Computed values

* RbPb4(AsO4)3 [P63]: r2SCAN+rVV10 energy relative to competing phases -10 meV/atom
* B$_2$BiKO$_6$ [R$\bar{3}$]: HSE06+D3 volume 13.0 Å³/atom
* Nb$_{16}$Ni$_7$O$_{48}$V [C2]: r2SCAN+U G 75 GPa, Young modulus 197 GPa
* α-CaGe$_2$: DFT-r2SCAN volume 23.5 Å³/atom
* CsVTeO6 [Ima2], (013) surface: DFT-r2SCAN specific surface energy 0.66 J/m^2
* NaAg2AlF6 [P21/c]: r2SCAN+rVV10 net magnetic moment μ 0.00 μB per atom
* BaBi$_3$Na$_2$O$_{13}$Re [P$\bar{3}$], (0001) surface plane: r2SCAN+rVV10 VBM depth below vacuum (semi-local functional) 9.52 eV, electron affinity at the semilocal level 7.76 eV
* Hg$_6$Mg$_8$TiZn [Pmm2]: DFT-r2SCAN (remark: with spin-orbit coupling) energy relative to competing phases 81 meV/atom
* Be$_2$C$_3$Si$_2$ [P$\bar{4}$m2]: SCAN E$_f$ -0.22 eV per atom
* NdTe3 [P21/m], (001) surface: r2SCAN+D4 work function 5.68 eV
* Hf3Os4Sn [P4/mmm]: DFT-r2SCAN volume 16.9 Å³/atom
* CuMoO$_6$V [P$\bar{1}$], (01$\bar{1}$) surface plane: r2SCAN+U+rVV10 ionisation energy 6.34 eV
* RbKCu2Se2 [P-3m1]: DFT-HSE06 E$_f$ -0.82 eV per atom
* Cu$_2$O$_5$Si$_2$ [I2$_1$2$_1$2$_1$]: r2SCAN+U+rVV10 E$_f$ -2.15 eV per atom
* O$_6$PbTi$_2$ [Pbcn]: r2SCAN+rVV10 volume 11.2 Å³/atom
* AsIr$_4$Mn$_5$Na [P4/nmm]: DFT-r2SCAN G 66 GPa, Young modulus 162 GPa
* langasite-type Ca$_3$Ga$_2$Ge$_4$O$_{14}$, (10$\bar{1}$1) surface plane: DFT-r2SCAN specific surface energy 1.10 J/m^2
* WO2 [I4/m]: a learned potential, on slabs that it relaxed and DFT didn't average surface energy of the equilibrium crystal shape from slabs relaxed with a machine-learned potential rather than DFT 1.40 J/m^2, surface area share of the dominant form in the equilibrium morphology (slabs relaxed by ML potential, not DFT) 33 %, equilibrium crystal shape (ECS) flatness (slabs relaxed by ML potential, not DFT) 1, elongation of the Wulff construction from slabs optimized with a machine learning interatomic potential but not with DFT 1.28, ECS sphericity from MLFF-relaxed slabs without DFT relaxation 0.95
* Cs$_2$In$_6$Sc$_{11}$ [R$\bar{3}$m]: r2SCAN+rVV10 (remark: the magnetic order is undecided) maximum magnetic moment on an individual atom 0.44 μ_B, μ_0M_s 0.08 T, abs((N_↑ − N_↓)/(N_↑ + N_↓)) at E$_F$ 76 %, energetic preference for ferromagnetism over the lowest-lying alternative ordering 0.0 meV per magnetic atom
* GeHf$_{16}$O$_{48}$Zn$_{15}$ [R3]: DFT-r2SCAN volumetric mass density 8.34 g/cm^3, energy relative to competing phases 96 meV/atom, cohesive energy (E$_{coh}$) 6.14 eV per atom
* Al$_2$O$_6$Se [P4$_2$/mnm], (110) surface plane: DFT-r2SCAN specific surface energy 1.29 J/m^2
* In$_6$IrLi$_9$MgPd$_7$ [P2]: r2SCAN+rVV10 volumetric mass density 7.54 g/cm^3, energy relative to competing phases 17 meV/atom, cohesive energy (E$_{coh}$) 3.47 eV per atom, density of states at the Fermi level 0.36 per eV per atom
* LaPt2Al [P63/mmc]: DFT-r2SCAN G 37 GPa, Young modulus 101 GPa
* SrLa3Cu2N4 [Amm2]: DFT-r2SCAN compression modulus 104 GPa
* Ag$_{32}$AuF$_{40}$Li$_7$ [P1], (1$\bar{1}$0) surface plane: DFT-r2SCAN specific surface energy 0.47 J/m^2
* Li$_3$O$_4$V [I$\bar{4}$2m]: r2SCAN+rVV10 compression modulus 73 GPa
* CrWSiO8 [C2221]: r2SCAN+rVV10 E$_f$ -2.22 eV per atom
* CaY2O2 [I4/mmm]: r2SCAN+rVV10 net magnetic moment μ 0.00 μB per atom
* orthorhombic Y2Mo3O12 [Pbcn], interstitial H: the study of a defect (r2SCAN, against HSE06's band edges) defect formation energy at mid-gap under the most favorable growth conditions 0.35 eV
* Sr5O2(AsO4)2 [P21]: DFT-HSE06 calculated direct gap E$_g$^dir 4.27 eV, volumetric mass density 4.40 g/cm^3
* zeta-O$_5$V$_2$ [C2/m]: r2SCAN+D4 volumetric mass density 3.48 g/cm^3, energy relative to competing phases 66 meV/atom [expt.: O5V2 (rhombic, Pmmn): density 3.357 g/cm³ (291 K)]
* O$_7$V$_6$ [R$\bar{3}$]: DFT-HSE06 net magnetic moment μ 0.00 μB per atom